Task: estimate the DFT-r2SCAN result for Ga₆Mn₅ (C2/m, No. 12) (no spin).
Answer: ΔEf 0.28 eV atom⁻¹